PdCoNiAuIn6 (space group Pm)
functional: DFT (LDA)
remark: doubtful: it includes the strain energy of another functional's geometry
energy relative to the composition-weighted average of PdNi2AuIn6 and PdCo2AuIn6 in their Pm forms: -3.038 meV per atom